Calculated properties

formula, symmetry, case, functional, result
La2Ni3Sn, P-6m2, on the lattice of La2Ni3Ge, HSE06, density of states within about 0.2 eV of the Fermi energy 0.513 states/eV per atom
CaAuZn2Sn, I4mm, -, HSE06, density of states within about 0.2 eV of the Fermi energy 0.336 states/eV per atom
Rh2Ni2Mg3In, Fmmm, +3% biaxial strain in the (100) plane, r²SCAN+rVV10, density of states within about 0.2 eV of the Fermi energy 0.258 states/eV per atom; strain energy 15.36 meV atom⁻¹; average in-plane stress (σxx + σyy)/2 (tensile > 0) 5.622 GPa
TaRhPt, Imm2, -, AM05, density of states within about 0.2 eV of the Fermi energy 0.674 states/eV per atom; ⟨vF⟩ 4.627 10⁵ m/s; polarization-averaged intraband plasma energy 5.211 eV; (ρλ)_avg over directions 9.698 10⁻¹⁶ Ω m²
CaCu2GeSi, I4mm, -, PBEsol, density of states within about 0.2 eV of the Fermi energy 0.303 states/eV per atom; G_Hill 51.49 GPa; Young's modulus (Voigt–Reuss–Hill average) 130.9 GPa; C11 176.0 GPa; C12 28.51 GPa; C13 70.66 GPa
Mn4Al3Ge, P4/mmm, -, PBEsol, density of states within about 0.2 eV of the Fermi energy 0.881 states/eV per atom; spin polarization around the Fermi energy -77.27 %; G_Hill 69.05 GPa; Young's modulus (Voigt–Reuss–Hill average) 182.7 GPa; C11 237.0 GPa; C12 145.5 GPa
W3VCN, Imm2, +1.5% biaxial strain in the (010) plane, PBEsol, density of states within about 0.2 eV of the Fermi energy 0.425 states/eV per atom; strain energy 12.08 meV atom⁻¹; average in-plane stress (σxx + σyy)/2 (tensile > 0) 10.75 GPa
Sr2MgAlIn2, Cm, +0.75% uniaxial strain along [010], HSEsol+SOC, density of states within about 0.2 eV of the Fermi energy 0.345 states/eV per atom; strain energy 0.439 meV atom⁻¹; uniaxial stress (tension positive) 0.482 GPa